* Mo2SSeTe2 (R3m): rVV10 volume 22.9 Å³ per atom
* LaFe2Si2 (I4/mmm): r2SCAN (remark: without LO-TO splitting) highest zone-center phonon 428 cm⁻¹
* Cu3Au-type TiPt3, under 12 GPa: PET-OMat-S (machine-learned potential) (remark: without LO-TO splitting) highest zone-center phonon 192 cm⁻¹
* KAu2P2 (I4/mmm): WC density of states within about 0.2 eV of the Fermi level 0.242 states/eV per atom